DFT results

Formula, Symmetry, Functional, Intraband plasma frequency [eV], Fermi velocity v_F (rms) [×10⁵ m/s], Electrical resistivity times electron MFP [×10⁻¹⁶ Ω m²], min. plasma freq. [eV], ħω_p (max) [eV], Electrical resistivity times electron mean free path (ρ·λ) for transport along the best axis [×10⁻¹⁶ Ω m²]
BaSn2Bi, Cm, r2SCAN+rVV10, 3.02, 5.12, 30.5, 2.42, 3.72, 22.2
La2Mo2N5, P4/mmm, r²SCAN, 4.03, 5.90, 18.9, 2.88, 4.50, 15.9
Ti₃ZnC₂ MAX phase, -, r²SCAN, 3.56, 4.36, 17.6, 1.78, 4.18, 13.1
orthorhombic VMoCoPt, Pmmm, r²SCAN, 5.12, 5.08, 10.0, 4.60, 5.62, 8.05
α-molybdenum digermanide, -, r²SCAN, 1.29, 3.20, 101, 1.26, 1.31, 90.6
NbMn2Pt, P4/mmm, r²SCAN, 3.89, 4.99, 17.7, 3.59, 4.43, 14.8
monoclinic La₆Pt₅Au, C2/m, r²SCAN, 4.40, 6.28, 16.9, 4.31, 4.47, 16.6
trigonal Rh₂Au₃Zn₄, P3̄m1, r²SCAN, 5.70, 8.83, 14.2, 4.08, 6.36, 11.8
monoclinic UCI, C2/m, r2SCAN+rVV10, 0.75, 1.32, 129, 0.06, 1.18, 52.8
monoclinic Ni₃Cu₄Zn, C2/m, r²SCAN, 4.95, 4.76, 10.1, 4.15, 5.38, 8.00
orthorhombic Pd₈Zn₂Se, Immm, r²SCAN, 3.72, 4.71, 17.6, 3.49, 4.02, 16.1
D022 titanium trialuminide, I4/mmm, r²SCAN, 4.41, 5.45, 14.4, 4.14, 4.54, 14.1
monoclinic La₄Ni₂Sn₅, C2/m, r²SCAN, 2.62, 3.55, 27.0, 1.60, 3.04, 20.3
orthorhombic Sr₂Ir₅Ga₄, Fmmm, r²SCAN, 3.36, 3.79, 19.7, 2.09, 4.77, 11.1
monoclinic LaMg₃In₂, C2/m, r²SCAN, 2.41, 3.80, 36.9, 1.75, 2.82, 28.7
monoclinic Cu₅Te₂Se₂, C2/m, r²SCAN, 3.30, 3.64, 17.5, 2.31, 4.07, 11.6
hexagonal Mn₄AlSiC₂, P6̄m2, r²SCAN, 2.94, 3.01, 19.2, 2.28, 3.21, 16.3
tetragonal Ni₃Si (trinickel silicide), I4/mmm, r²SCAN, 3.79, 2.28, 10.2, 3.55, 4.24, 9.24
tetragonal BaCu₆Sn₂, P4/mmm, r²SCAN, 4.89, 7.17, 15.5, 4.69, 4.98, 14.5
Ti16C5N3, Cm, r²SCAN, 1.74, 1.50, 27.1, 1.30, 1.93, 23.1
monoclinic InSn, P2₁/m, r²SCAN, 8.57, 12.8, 9.08, 7.94, 8.93, 8.48
tetragonal Sr₂Pt₄ZnGa₃, P4̄m2, r²SCAN, 4.50, 5.70, 14.6, 3.60, 4.88, 11.9
tetragonal Sc₄PtAg₃, P4/mmm, r²SCAN, 5.14, 5.45, 10.6, 4.98, 5.22, 10.0
monoclinic Ag₅AuTe₆, C2/m, r2SCAN+rVV10, 5.15, 7.31, 14.3, 4.11, 5.80, 11.8